Simulation summary

crystal	symmetry	functional	result
MgCr3(SO4)3(SeO4)3	No. 1	r2SCAN+U	stiffness matrix element C24 -7.6 GPa; stiffness matrix element C25 0.1 GPa; stiffness matrix element C26 -3.7 GPa; stiffness matrix element C34 -5.9 GPa; stiffness matrix element C35 -4.8 GPa; stiffness matrix element C36 -0.6 GPa
TaCrMn	Imma	r²SCAN	total magnetic moment per atom 0.0 μB per atom
YMgNiPd	No. 216	r²SCAN	yttrium 4d density of states at the Fermi energy per eV per yttrium atom 0.89; nickel 3d density of states at the Fermi energy per eV per nickel atom 0.59; palladium 4d density of states at the Fermi energy per eV per palladium atom 0.16
CaYIn2	Fm-3m	r²SCAN	wavelength of the reflectance dip 720 nm; dip reflectance 49 %
CdZrI6	No. 162	r2SCAN+rVV10	electric field gradient V_zz at Cd -1.24 ×10²¹ V/m²; (V_xx − V_yy)/V_zz at the Cd site 0.00; electric field gradient V_zz at Zr 1.22 ×10²¹ V/m²; (V_xx − V_yy)/V_zz at the Zr site 0.00; magnitude of the Zr quadrupole coupling constant 5.19 MHz; highest nuclear quadrupole resonance frequency of zirconium 1.56 MHz
Rh5Pt3	No. 123	r²SCAN	interband part of Im ε(ω) at a photon energy of 0.5 eV 190; interband part of Im ε(ω) at a photon energy of 0.75 eV 87; interband part of Im ε(ω) at a photon energy of 1 eV 61; interband part of Im ε(ω) at a photon energy of 1.25 eV 46; interband part of Im ε(ω) at a photon energy of 1.5 eV 39; interband part of Im ε(ω) at a photon energy of 2 eV 29
C14H17F2NO4	P-1	r2SCAN+rVV10	distance to the convex hull 232 meV/atom; cohesive energy of the solid 4.75 eV/atom; ρ 1.58 g/cm³
BaRh2In	No. 194	r²SCAN	barium 5p occupation number per atom 6.0; Ba 5p-band center vs. E_F (occupied states) -13.69 eV; rhodium 4d occupation number per atom 8.5; Rh 4d-band center vs. E_F (occupied states) -2.07 eV; indium 5s occupation number per atom 1.3; In 5s-band center vs. E_F (occupied states) -6.06 eV
Ti2PdPt	No. 65	r²SCAN	R at λ = 450 nm 48 %; R at λ = 550 nm 53 %; R at λ = 633 nm 58 %; R at λ = 650 nm 59 %
Ca2Ir3CuGe4	P-4m2	r²SCAN	colour parameter L* 80; a* value 7; CIE 1976 b* coordinate 10; colour coordinate C* (CIELAB) 12
Ca3RuO6	No. 14	r²SCAN	stiffness matrix element C11 199 GPa; stiffness matrix element C12 107 GPa; stiffness matrix element C13 77.4 GPa; stiffness matrix element C22 231 GPa; stiffness matrix element C23 78.6 GPa; stiffness matrix element C33 215 GPa
Ce2Ni3CuSi4	No. 115	r²SCAN	first-neighbor distance r(Ni–Si) 2.32 Å; first-neighbor distance r(Cu–Si) 2.37 Å; first-neighbor distance r(Ce–Si) 3.07 Å